compound	symmetry	system	functional	remark	result
S₃Sb₄SeTe₂	Pm	-	r2SCAN+D4	-	effective mass of electrons 0.18 m0
AsGa₂N	P3m1	(11-20) surface plane, 3.6 Å thick	PBE	-	ionisation energy 5.2 eV
In2TeSe	P1	As substituting for Se (site 3 of 4), 1 in 8	PET-OMAD-S+D3(BJ) (machine-learned potential)	-	substitutional energy 1.0 eV
ClINi	R3m	-	rev-vdW-DF2	-	lattice parameter a 3.713 angstrom; c-axis lattice parameter 18.07 angstrom; density 5.104 g/cc; nearest-neighbor distance averaged over all atoms 2.539 angstrom; avg. interlayer spacing 6.024 angstrom
B2 CoFe	Pm-3m	neutral cobalt-on-iron antisite defect (CoFe), 32-atom host supercell, Fe-rich regime	PBE	-	ΔE_f 0.5 eV
AgSc	-	slab model of the (110) surface, roughly 7 Å in thickness, outermost Sc sites occupied by Zn	PBEsol	-	nearest-neighbor distance averaged over all atoms 2.732 angstrom; vertical distance between the top and bottom atoms 4.491 angstrom; minimum distance d_min from a substitution site to any atom in the rest of the slab 2.653 angstrom
BiSb₃Se₄Te₂	Pm	-	SevenNet-l3i5+D3(BJ) (machine-learned potential)	-	Voigt–Reuss–Hill shear modulus 16.72 GPa; modulus of elasticity (Hill average) 43.63 GPa; Poisson's ratio (Voigt–Reuss–Hill average) 0.305
Si2CGe	P3m1	N substituting for C (site 1 of 2), 1 in 8	PBE	-	lattice parameter a 3.497 angstrom; c-axis lattice parameter 11.77 angstrom; average distance from the dopant site to its 4 nearest neighbors 2.075 angstrom; relative change in volume per atom 0.560 %
NbO₅V	Cm	(010) surface plane, 3.7 Å thick	r2SCAN	-	surface energy σ 0.6 J/m^2
MoS₃Se₃W₂	Cm	-	MACE-MPA-0+D3(BJ) (machine-learned potential)	-	bulk modulus B 66 GPa
O₆PbSrTi₂	Fm-3m	-	MACE-MPA-0 (machine-learned potential)	-	bulk modulus B 174 GPa
tetragonal γ-lithium aluminate	-	sodium substitutional on lithium (NaLi), 1 out of 8	AM05	-	calculated largest eigenvalue gap in the neighborhood of the Fermi level 4.452 eV; calculated gap between the highest occupied and lowest unoccupied levels 4.452 eV
MoNbReS₈W	Pmm2	-	rev-vdW-DF2	-	heat of formation -0.9 eV atom⁻¹
ordered AlP₀.₆As₀.₄	I-4m2	silicon substitutional on aluminum (SiAl) (next to 4 As), 1 out of 25	r2SCAN+D3(BJ)	-	substitutional energy 2.0 eV
ordered Sn₀.₂₅Ge₀.₆₂₅Si₀.₁₂₅	P3m1	antimony substitutional on silicon (SbSi), 1 out of 4	optB88-vdW	doubtful	substitutional energy 0.2 eV
B₂NP	P3m1	germanium substitutional on phosphorus (GeP), 25% Ge doping	PBEsol	-	lattice parameter a 2.862 angstrom; c-axis lattice parameter 4.960 angstrom; average distance from the dopant site to its 4 nearest neighbors 1.968 angstrom; relative change in volume per atom 1.320 %